DFT results

Compound  Case  Method  Remark  VBM depth below vacuum [eV]
TiSeTe  nanosheet  GGA-PBE  doubtful  5.33
ordered W0.5Mo0.5Te2  nanosheet  GGA-PBE  -  4.80